At the r²SCAN with HSE06 band edges level, Sr on Sn's site in Sr6SnO8 (Fm-3m) (remark: further charges may be stable) shows a luminescence band width at room temperature for capture of an electron by the defect with charge -1 of 0.51 eV.
At the r2SCAN level, a (11-20)-oriented surface of cesium iodate (R3m, rhombohedral) (outermost layer O, subsurface CsIO) shows a calculated Eg,surf of 3.51 eV.